* NaFeClBr3 (space group P1), at the lattice parameters of AgFeClBr3: N12 maximum atom-resolved spin moment 3.517 μB
* Li2CdSTe (space group P3m1), +3% biaxial strain in the (0001) plane: LDA hole conductivity effective mass (directional harmonic mean) 0.411 m₀
* W-Mo-Ru compound W3Mo2Ru3 (space group Pm), P = 20 GPa: r2SCAN longest W–neighbour distance in the first coordination sphere 3.362 Å, volume change -5.728 %
* MgGaAlSe3Te (space group P1): PET-MAD-S 1.6 (machine-learned potential) shear modulus (VRH average) 20.29 GPa, isotropic Young's modulus in the Voigt–Reuss–Hill (VRH) scheme 51.06 GPa, isotropic Poisson ratio (VRH) 0.258, longitudinal sound velocity vl (polycrystalline) 3.843 km/s, polycrystalline shear wave velocity 2.195 km/s, Debye temperature derived from elastic moduli 241.0 K
* C12H32N2S9 (space group C2): HSE03 calculated band-gap energy 2.92 eV
* RuIr4Si5 (ruthenium iridium silicide) (space group Cmmm): PET-OMat-S (machine-learned potential) frequency of the lowest Γ-point optical mode (negative values denote imaginary frequencies) -58.30 cm^-1
* In4Ga3P6Sb (space group R3m): B3PW91 calculated band-gap energy 0.74 eV
* Rh-Pd compound Rh2Pd3 (space group R-3m), P = 2 GPa: SG4 density of states within about 0.2 eV of the Fermi energy 1.696 states/eV per atom
* VNi2Te6 (vanadium nickel telluride) (space group C2/m): r2SCAN+rVV10 a 12.45 Å, b-axis lattice constant 3.745 Å, lattice parameter c 10.75 Å, mass density 6.840 g/cm³, average nearest-neighbor distance 2.574 Å, lattice parameter β (conventional cell) 115.1 deg
* Cu3AgIn5 (space group I-4m2): vdW-DF2 calculated band-gap energy 0.00 eV
* Li2MgCdP2 (lithium magnesium cadmium phosphide) (space group P-4m2): MACE-MPA-0+D3(BJ) (machine-learned potential) volume 17.6 Å3/atom
* LuSi2 (lutetium silicide) (space group I4_1/amd): PET-MAD-S 1.6 (machine-learned potential) formation energy -0.49 eV/atom